{"formula": "Tl₃HfF₇", "sg": "R3m", "xc": "r2SCAN meta-GGA", "6s orbital population per Tl atom (occupied states)": 1.8, "thallium 6s band centre (filled states only, valence band top at zero) [eV]": -1.81, "6p orbital population per Tl atom (occupied states)": 0.5, "thallium 6p band centre (filled states only, valence band top at zero) [eV]": -2.90, "5d orbital population per Hf atom (occupied states)": 1.4, "hafnium 5d band centre (filled states only, valence band top at zero) [eV]": -3.92}
{"formula": "SrCaZnAsP", "sg": "Cmc2₁", "xc": "r2SCAN meta-GGA", "3d orbital population per Zn atom (occupied states)": 10, "zinc 3d band centre (filled states only, valence band top at zero) [eV]": -7.06, "4s orbital population per As atom (occupied states)": 1.8, "arsenic 4s band centre (filled states only, valence band top at zero) [eV]": -10.31, "4p orbital population per As atom (occupied states)": 4.8, "arsenic 4p band centre (filled states only, valence band top at zero) [eV]": -1.90}
{"formula": "Mo2Ni5Pt2", "sg": "C2/m", "xc": "r2SCAN meta-GGA", "4d orbital population per Mo atom (occupied states)": 5.3, "occupied Mo 4d band center relative to the Fermi level [eV]": -3.42, "3d orbital population per Ni atom (occupied states)": 8.8, "occupied Ni 3d band center relative to the Fermi level [eV]": -2.12, "5d orbital population per Pt atom (occupied states)": 8.9, "occupied Pt 5d band center relative to the Fermi level [eV]": -4.29}
{"formula": "Pd7GaAs2", "sg": "I4/mmm", "xc": "r2SCAN meta-GGA", "4s orbital population per As atom (occupied states)": 1.6, "occupied As 4s band center relative to the Fermi level [eV]": -12.27, "4p orbital population per As atom (occupied states)": 3.5, "occupied As 4p band center relative to the Fermi level [eV]": -4.91}
{"formula": "CsMgCoH₆", "sg": "P312", "xc": "r2SCAN meta-GGA", "5p orbital population per Cs atom (occupied states)": 6.0, "cesium 5p band centre (filled states only, valence band top at zero) [eV]": -8.45, "3d orbital population per Co atom (occupied states)": 8.0, "cobalt 3d band centre (filled states only, valence band top at zero) [eV]": -0.72, "1s orbital population per H atom (occupied states)": 1.4, "hydrogen 1s band centre (filled states only, valence band top at zero) [eV]": -2.80}
{"formula": "ordered AuIn₁.₅Ga₀.₅", "sg": "P4̄m2", "xc": "r2SCAN meta-GGA", "5d orbital population per Au atom (occupied states)": 9.5, "occupied Au 5d band center relative to the Fermi level [eV]": -5.40, "5s orbital population per In atom (occupied states)": 1.2, "occupied In 5s band center relative to the Fermi level [eV]": -5.64, "5p orbital population per In atom (occupied states)": 2.0, "occupied In 5p band center relative to the Fermi level [eV]": -3.74}
{"formula": "Rb3AcTh2Te6", "sg": "C2/m", "xc": "r2SCAN+rVV10", "4p orbital population per Rb atom (occupied states)": 6.0, "occupied Rb 4p band center relative to the Fermi level [eV]": -12.86, "6d orbital population per Ac atom (occupied states)": 2.1, "5f orbital population per Ac atom (occupied states)": 0.4, "occupied Ac 5f band center relative to the Fermi level [eV]": -4.15, "6d orbital population per Th atom (occupied states)": 2.6}
{"formula": "VFe14Ge", "sg": "Cmmm", "xc": "r2SCAN meta-GGA", "4p orbital population per Ge atom (occupied states)": 3.4, "occupied Ge 4p band center relative to the Fermi level [eV]": -4.62}
{"formula": "TlCaSbI₆", "sg": "P312", "xc": "r2SCAN+rVV10", "5p orbital population per I atom (occupied states)": 5.4, "iodine 5p band centre (filled states only, valence band top at zero) [eV]": -1.71}
{"formula": "Rb₂NiAs₂", "sg": "Cmcm", "xc": "r2SCAN+rVV10", "4p orbital population per As atom (occupied states)": 4.0, "arsenic 4p band centre (filled states only, valence band top at zero) [eV]": -3.00}
{"formula": "Sc2VRu5Si2", "sg": "P4/mbm", "xc": "r2SCAN meta-GGA", "3d orbital population per Sc atom (occupied states)": 1.8, "occupied Sc 3d band center relative to the Fermi level [eV]": -2.07, "3d orbital population per V atom (occupied states)": 3.7, "occupied V 3d band center relative to the Fermi level [eV]": -2.26, "4d orbital population per Ru atom (occupied states)": 7.5, "occupied Ru 4d band center relative to the Fermi level [eV]": -2.51}
{"formula": "Ba₃Er₂Cu₂PtO₁₀", "sg": "C2/m", "xc": "r2SCAN+U", "5p orbital population per Ba atom (occupied states)": 5.9, "barium 5p band centre (filled states only, valence band top at zero) [eV]": -11.22, "5d orbital population per Er atom (occupied states)": 1.3, "erbium 5d band centre (filled states only, valence band top at zero) [eV]": -2.87, "3d orbital population per Cu atom (occupied states)": 9.3, "copper 3d band centre (filled states only, valence band top at zero) [eV]": -3.84}
{"formula": "Sm₂GeB₂O₈", "sg": "Pbcn", "xc": "r2SCAN meta-GGA", "2p orbital population per B atom (occupied states)": 1.0, "boron 2p band centre (filled states only, valence band top at zero) [eV]": -5.01, "2p orbital population per O atom (occupied states)": 4.9, "oxygen 2p band centre (filled states only, valence band top at zero) [eV]": -2.39}
{"formula": "C₁₀H₁₄Cl₂MnN₂O₂", "sg": "P1̄", "xc": "r2SCAN+rVV10", "2p orbital population per C atom (occupied states)": 2.7, "carbon 2p band centre (filled states only, valence band top at zero) [eV]": -5.78, "2p orbital population per O atom (occupied states)": 5.1, "oxygen 2p band centre (filled states only, valence band top at zero) [eV]": -6.08, "3p orbital population per Cl atom (occupied states)": 5.7, "chlorine 3p band centre (filled states only, valence band top at zero) [eV]": -2.87}
{"formula": "La12Ir6Sn", "sg": "Im-3", "xc": "r2SCAN meta-GGA", "5s orbital population per Sn atom (occupied states)": 1.5, "occupied Sn 5s band center relative to the Fermi level [eV]": -6.88, "5p orbital population per Sn atom (occupied states)": 3.1, "occupied Sn 5p band center relative to the Fermi level [eV]": -1.43}
{"formula": "NiPt", "sg": "I4₁/amd", "xc": "r2SCAN meta-GGA", "3d orbital population per Ni atom (occupied states)": 8.7, "occupied Ni 3d band center relative to the Fermi level [eV]": -2.08, "5d orbital population per Pt atom (occupied states)": 9.0, "occupied Pt 5d band center relative to the Fermi level [eV]": -3.87}
{"formula": "TaPdP₂", "sg": "Pnma", "xc": "r2SCAN meta-GGA", "5d orbital population per Ta atom (occupied states)": 4.2, "occupied Ta 5d band center relative to the Fermi level [eV]": -3.84, "4d orbital population per Pd atom (occupied states)": 9.1, "occupied Pd 4d band center relative to the Fermi level [eV]": -4.21, "3p orbital population per P atom (occupied states)": 3.6, "occupied P 3p band center relative to the Fermi level [eV]": -4.79}
{"formula": "Hf₄SiTe₅", "sg": "C2/m", "xc": "r2SCAN+rVV10", "5d orbital population per Hf atom (occupied states)": 3.0, "3p orbital population per Si atom (occupied states)": 3.2, "occupied Si 3p band center relative to the Fermi level [eV]": -3.06, "5s orbital population per Te atom (occupied states)": 1.7, "occupied Te 5s band center relative to the Fermi level [eV]": -11.46, "5p orbital population per Te atom (occupied states)": 4.4}
{"formula": "KHgOCl", "sg": "Pmma", "xc": "r2SCAN+rVV10", "3p orbital population per K atom (occupied states)": 6.0, "potassium 3p band centre (filled states only, valence band top at zero) [eV]": -11.65, "5d orbital population per Hg atom (occupied states)": 9.7, "mercury 5d band centre (filled states only, valence band top at zero) [eV]": -5.26, "2p orbital population per O atom (occupied states)": 5.1, "oxygen 2p band centre (filled states only, valence band top at zero) [eV]": -1.99}
{"formula": "HoMgIn", "sg": "P6̄2m", "xc": "r2SCAN meta-GGA", "5d orbital population per Ho atom (occupied states)": 2.1, "occupied Ho 5d band center relative to the Fermi level [eV]": -1.89, "5s orbital population per In atom (occupied states)": 1.3, "occupied In 5s band center relative to the Fermi level [eV]": -6.07, "5p orbital population per In atom (occupied states)": 3.2, "occupied In 5p band center relative to the Fermi level [eV]": -2.05}
{"formula": "HfTi₂NbC₄", "sg": "P2/m", "xc": "r2SCAN meta-GGA", "5d orbital population per Hf atom (occupied states)": 2.9, "3d orbital population per Ti atom (occupied states)": 2.7, "occupied Ti 3d band center relative to the Fermi level [eV]": -3.44, "4d orbital population per Nb atom (occupied states)": 3.8, "2p orbital population per C atom (occupied states)": 3.3, "occupied C 2p band center relative to the Fermi level [eV]": -3.60}
{"formula": "Rb₄InGe₃Br₁₂", "sg": "Im3̄m", "xc": "r2SCAN+rVV10", "4p orbital population per Rb atom (occupied states)": 6.0, "occupied Rb 4p band center relative to the Fermi level [eV]": -11.82, "5s orbital population per In atom (occupied states)": 1.3, "occupied In 5s band center relative to the Fermi level [eV]": -4.87, "5p orbital population per In atom (occupied states)": 1.4, "4s orbital population per Ge atom (occupied states)": 1.9}
{"formula": "Zr₂Se₂S", "sg": "C2/m", "xc": "r2SCAN meta-GGA", "4d orbital population per Zr atom (occupied states)": 2.9, "4p orbital population per Se atom (occupied states)": 4.5, "occupied Se 4p band center relative to the Fermi level [eV]": -4.15, "3p orbital population per S atom (occupied states)": 4.6, "occupied S 3p band center relative to the Fermi level [eV]": -4.57}
{"formula": "Ba₄CeTh₃As₈", "sg": "R3̄m", "xc": "r2SCAN+rVV10", "5p orbital population per Ba atom (occupied states)": 6.0, "barium 5p band centre (filled states only, valence band top at zero) [eV]": -12.75, "5d orbital population per Ce atom (occupied states)": 2.2, "4f orbital population per Ce atom (occupied states)": 1.0, "cerium 4f band centre (filled states only, valence band top at zero) [eV]": -0.52, "6d orbital population per Th atom (occupied states)": 2.4}